DFT results

At the PBEsol level, CuInTe2 (space group I-42d) (-0.75% biaxial strain in the (100) plane) shows a unit cell dimension c of 12.30 Å, a ρ of 6.115 g/cc, a mean nearest-neighbour (NN) spacing of 2.615 Å, a smallest first-neighbour distance of indium of 2.812 Å, a distance from indium to the furthest atom in its first coordination sphere of 2.812 Å and a perpendicular strain ε⊥ along the (100) normal of 0.920 %. Experimentally, unstrained CuInTe2 (chalcopyrite, I-42d) has a = 6.179, c = 12.365 Å (298 K) and a density of 6.1 g/cm³. According to PBE, GaAlO₃ (space group No. 148) has a mean atomic volume of 9.4 Å^3/atom. At the PBE level, Al2AgCu (space group P-6m2) shows a mean atomic volume of 15.5 Å^3/atom. According to AM05, 2H delafossite CuGaO₂ (ε_biax = +0.8% in the (0001) plane) has a lowest zone-centre optic mode frequency (negative when imaginary) of 42.64 cm⁻¹. According to PBEsol, Hg₆SeS₂Te₃ (space group No. 157) (ε_biax = -1.5% in the (101̄0) plane) has a mean atomic volume of 30.0 Å^3/atom. According to GFN1-xTB (tight binding), a sheet of W2SSe3 (+0.5% biaxial strain in its plane) has a theoretical bandgap energy of 0.00 eV. According to PBE, Pt3Cu (space group Pmmm) (at 5 GPa) has a mean atomic volume of 14.5 Å^3/atom. According to r²SCAN, Fe₃Co₃Ni₂ (space group No. 47) (at p = 6 GPa) has a density of electronic states g(E) within roughly 0.2 eV on either side of the Fermi level of 0.712 states/eV per atom, a spin polarization near the Fermi level of -62.77 % and a maximum local spin moment of 2.813 μB. According to MEAM (force field), MnFe₂Ni₅ (space group No. 21) (+3% biaxial (001) strain at constant perpendicular cell length) has an E_strained − E_unstrained of 23.67 meV/atom and an avg. in-plane stress (+ = tension) of 10.27 GPa. At the PET-OMat-S (machine-learned potential) level, FeTi₂Te₃Se (space group No. 8) shows a ΔHf of -0.61 eV/atom. At the PBE level, YLuH6O6 (space group P-6) (remark: doubtful: it includes the strain energy of another functional's geometry) shows a ΔHf of -1.90 eV/atom. According to PBEsol, LiC (space group No. 187) has a density of electronic states g(E) within roughly 0.2 eV on either side of the Fermi level of 0.312 states/eV per atom and an energy per atom referenced to the Immm structure of 1515 meV/atom.